{"formula": "tetragonal CaMg2Ge2", "sg": "#139", "case": "constrained to the BaMg2Ge2 lattice", "xc": "DFT (PBEsol)", "electronic DOS in a window of about ±0.2 eV centered on the Fermi energy [states/eV per atom]": 0.330}
{"formula": "tetragonal Rb3NbO4", "sg": "#121", "xc": "SevenNet-l3i5 (machine-learned potential)", "elastic stiffness constant C44 [GPa]": 9.83, "Poisson's ratio (Voigt–Reuss–Hill average)": 0.377, "speed of sound (longitudinal, polycrystalline) [km/s]": 3.477, "transverse acoustic velocity vT in polycrystalline form [km/s]": 1.546, "θD^el [K]": 177.5}
{"formula": "orthorhombic TiTaCo", "sg": "#69", "xc": "r2SCAN meta-GGA", "atomic volume [Å3/atom]": 15.0}
{"formula": "trigonal WTi2S2Se4", "sg": "#156", "case": "-1% equibiaxial strain in (0001)", "xc": "r2SCAN+D3(BJ)", "total energy per atom referenced to zero strain [meV/atom]": 3.033, "half-trace of the in-plane stress tensor (compression negative) [GPa]": -2.178}
{"formula": "AuGaBrI3", "sg": "P1", "xc": "r2SCAN+D3(BJ)", "remark": "doubtful: this method may have relaxed the cell to another structure than the given one", "electron band mass [m_e]": 0.79}
{"formula": "cubic LuB12", "sg": "#225", "xc": "r2SCAN+D3(BJ)", "electronic DOS in a window of about ±0.4 eV centered on the Fermi energy [states/eV per atom]": 0.070}
{"formula": "tetragonal Li3RhO4", "sg": "#139", "xc": "r2SCAN meta-GGA", "atomic volume [Å3/atom]": 10.2}
{"formula": "TiRh4ZnCdAl", "sg": "P4mm", "case": "+2% uniaxial strain along [001]", "xc": "DFT (PBEsol)", "atomic volume [Å3/atom]": 14.2}
{"formula": "HfZrB2", "sg": "P4/mmm", "xc": "DFT-LDA", "remark": "doubtful: it includes the strain energy of another functional's geometry", "enthalpy of formation [eV per atom]": -0.39}
{"formula": "Bi3SbSeTe5", "sg": "R3m", "case": "+2% biaxial strain in the (0001) plane", "xc": "HSE06+D3", "computed minimum direct band gap [eV]": 0.639, "total energy per atom referenced to zero strain [meV/atom]": 5.865, "half-trace of the in-plane stress tensor (compression negative) [GPa]": 1.402}
{"formula": "monoclinic VCdI4", "sg": "#12", "xc": "r2SCAN+D3(BJ)", "atomic volume [Å3/atom]": 34.4}
{"formula": "Sn4Si9C", "sg": "Cm", "case": "+1.6% uniaxial strain along [001]", "xc": "r2SCAN meta-GGA", "total energy per atom referenced to zero strain [meV/atom]": 2.639, "uniaxial stress (tension positive) [GPa]": 2.462}